[transition-state theory on optB88-vdW//r2SCAN+rVV10] methylated amorphous SiO2 with 2.8 Si-CH3/nm² and 1.4 OH/nm² (model of SiOCH), reaction PhCOOH → C7H5O2* + H* (by O-H scission, opening one of the surface's Si-O bonds; PhCOOH = benzoic acid), 10 Pa gas pressure, 1.45 nm² cell (remark: r2SCAN+rVV10 missed its lab check on sticking probabilities; one patch of a glass that a learned potential made; the product can fall back, so it assumes a further step that takes 1 s; the slab may have a lower form; with estimated vibrations): log10 of the site-normalised net rate (s⁻¹) at 150 °C, parallel reactions not considered = -13.0, log10 of the site-normalised net rate (s⁻¹) at 250 °C, parallel reactions not considered = -13.3, log10 of the site-normalised net rate (s⁻¹) at 350 °C, parallel reactions not considered = -13.5, log10 of the site-normalised net rate (s⁻¹) at 450 °C, parallel reactions not considered = -13.7